1. Mo3WSe8, sheet: WC (remark: doubtful: it includes the strain energy of another functional's geometry) mixing energy relative to isostructural MoSe2 and WSe2 sheets -0.949 meV per atom